DFT results

r2SCAN with spin–orbit coupling gives orthorhombic ZrFe5B2 (Immm, orthorhombic) a magnetic anisotropy constant K of 0.20 MJ/m³, a MCA energy of 0.022 meV per magnetic atom, a magnetic anisotropy field H_K of 0.36 T, a magnetic hardness parameter κ of 0.36 and a theoretical (BH)_max of 301 kJ/m³.